Simulation summary

V_Si near the interface of SiO₂ on a strain-relaxed Si₀.₅Ge₀.₅(001) substrate, 0.8 Å into the Si0.5Ge0.5 from interface 2, at a site bonded to 1 Ge + 2 O + 1 Si; TASK (remark: one site in one model; the defect moves or rebonds away from this site; the same calculation in HSE06 missed its lab check); 0/-1 CTL relative to the Si₀.₅Ge₀.₅ VBM 0.06 eV; -1/-2 CTL relative to the Si₀.₅Ge₀.₅ VBM 0.58 eV